Calculated properties

Crystal  Symmetry  System  Theory  Remark  Result
gamma-VH₂  -  neutral O in an interstitial position, 24 atoms/cell  TPSS  -  density of states within about 0.4 eV of the Fermi energy 0.498 states/eV per atom; spin polarization near EF 3.56 %; total spin magnetic moment of the cell 3.684 μ_B; max. atomic spin moment ms 0.791 μ_B
TaRhCu4  F-43m  Pd substituting for Cu, 3.12% Pd  DFT-HSE06  -  density of states within about 0.4 eV of the Fermi energy 0.239 states/eV per atom
VRh6Ga  P4/mmm  neutral Rh vacancy (next to 2 Ga, 8 Rh and 2 V), 32-atom cell  DFT (LDA)  -  density of states within about 0.4 eV of the Fermi energy 0.977 states/eV per atom
Sc₂CrC₂  C2/m, #12  Lu incorporated on the Sc sublattice (4-fold site), 1/12 substitution  OFR2  -  density of states within about 0.4 eV of the Fermi energy 0.592 states/eV per atom
VMn₂As  Fm3̄m, #225  Ge incorporated on the As sublattice, 1/8 substitution  DFT-HSE06  -  density of states within about 0.4 eV of the Fermi energy 0.338 states/eV per atom
TaVSi  P6̄2m, #189  -  DFT-PBEsol  -  density of states within about 0.4 eV of the Fermi energy 0.931 states/eV per atom; spin polarization near EF -2.95 %; max. atomic spin moment ms 0.281 μ_B
SnGe₄Si  P1, #1  neutral Sn-on-Ge antisite defect (site 3 of 8), 24 atoms/cell  DFT-r2SCAN  -  density of states within about 0.4 eV of the Fermi energy 0.033 states/eV per atom
TaNbMo4P6  P-6m2  Sb substituting for P (next to 3 Mo and 3 Ta), 1 in 18  MGGAC  -  density of states within about 0.4 eV of the Fermi energy 0.444 states/eV per atom
NiSe  P-3m1  neutral Se vacancy, 36-atom cell  HSE12s  -  density of states within about 0.4 eV of the Fermi energy 0.545 states/eV per atom
Hf₄ZnN₂  P2₁/m, #11  neutral interstitial N, 28 atoms/cell  DFT-PBEsol  -  density of states within about 0.4 eV of the Fermi energy 0.298 states/eV per atom
CoAuSn2  P-3m1  -  DFT-r2SCAN  -  density of states within about 0.4 eV of the Fermi energy 0.554 states/eV per atom
Sc₂FeIr₅B₂  P4/mbm, #127  C incorporated on the B sublattice, 1/8 substitution  DFT-r2SCAN  -  density of states within about 0.4 eV of the Fermi energy 0.273 states/eV per atom; spin polarization near EF 0.79 %; total spin magnetic moment of the cell 18.3 μ_B; max. atomic spin moment ms 3.413 μ_B
CaZn4Ge3  P4/mmm  neutral Ge vacancy (8-fold site), 32-atom cell  DFT (LDA)  doubtful  density of states within about 0.4 eV of the Fermi energy 0.259 states/eV per atom
WRh₃  P6₃/mmc, #194  Fe incorporated on the W sublattice, 1/6 substitution  DFT-PBEsol  -  density of states within about 0.4 eV of the Fermi energy 0.758 states/eV per atom; spin polarization near EF 8.01 %; total spin magnetic moment of the cell 4.283 μ_B; max. atomic spin moment ms 3.152 μ_B
ScHfPd₆  P4/mmm, #123  -  optB86b-vdW  doubtful: the average over energy may be far from the value at the Fermi level itself, and can even change the other way  density of states within about 0.4 eV of the Fermi energy 0.373 states/eV per atom
tetragonal VIr  -  Cu incorporated on the Ir sublattice, 1/16 substitution  r2SCAN+D3(BJ)-ATM  -  density of states within about 0.4 eV of the Fermi energy 0.930 states/eV per atom
Pb₂AsI  R3m, #160  -  MVS  -  density of states within about 0.4 eV of the Fermi energy 0.064 states/eV per atom
L10 CoPt  P4/mmm  Mo substituting for Co, 1 in 16  DFT-r2SCAN  -  density of states within about 0.4 eV of the Fermi energy 0.784 states/eV per atom; spin polarization near EF -59.39 %; total spin magnetic moment of the cell 35.43 μ_B; max. atomic spin moment ms 2.228 μ_B
Mg₂Sc₂Ag₃Zn  P4̄m2, #115  Cd incorporated on the Mg sublattice, 25% Cd doping  DFT-r2SCAN  -  density of states within about 0.4 eV of the Fermi energy 0.537 states/eV per atom
L12 Pt3Sn  Pm-3m  -  SCAN+rVV10  -  density of states within about 0.4 eV of the Fermi energy 0.331 states/eV per atom
IrAl3  P63/mmc  Co substituting for Ir, 25% Co  DFT-HSE06  -  density of states within about 0.4 eV of the Fermi energy 0.168 states/eV per atom
LaScZn2  P4/mmm  neutral O interstitial, 32-atom cell  DFT-PBEsol  -  density of states within about 0.4 eV of the Fermi energy 0.863 states/eV per atom
Cu₄BiP₁₀  R3m, #160  -  DFT-r2SCAN  -  density of states within about 0.4 eV of the Fermi energy 0.150 states/eV per atom
AgCu₂SbSe₄  I4̄2m, #121  neutral Ag-on-Se antisite defect, 32 atoms/cell  HISS  -  density of states within about 0.4 eV of the Fermi energy 0.187 states/eV per atom
InAu  Pm-3m  -  rSCAN  -  density of states within about 0.4 eV of the Fermi energy 0.388 states/eV per atom
LaPtPdAl₂  P4/nmm, #129  neutral Al-on-Pt antisite defect, 30 atoms/cell  HISS  -  density of states within about 0.4 eV of the Fermi energy 0.484 states/eV per atom
Ag₄Cu₃  R3̄m, #166  neutral Ag vacancy (next to 9 Ag and 3 Cu), 28 atoms/cell  TM  -  density of states within about 0.4 eV of the Fermi energy 0.290 states/eV per atom
CaCu5-type SrPt₅  -  -  DFT-PBEsol  -  density of states within about 0.4 eV of the Fermi energy 0.679 states/eV per atom
Yb₂Pd₂In  P4/mbm, #127  Mg incorporated on the In sublattice, 1/6 substitution  DFT (LDA)  doubtful: the average over energy may be far from the value at the Fermi level itself, and can even change the other way  density of states within about 0.4 eV of the Fermi energy 4.849 states/eV per atom
Y₄P₃Se  I4/mmm, #139  -  DFT-HSE06  -  density of states within about 0.4 eV of the Fermi energy 0.198 states/eV per atom
Hf₂ZrNbN₄  P6̄m2, #187  Ti incorporated on the Zr sublattice, 1/4 substitution  HSEsol  -  density of states within about 0.4 eV of the Fermi energy 0.282 states/eV per atom
WP₂  C2/m, #12  Ag incorporated on the W sublattice, 10% Ag doping  DFT-r2SCAN  -  density of states within about 0.4 eV of the Fermi energy 0.351 states/eV per atom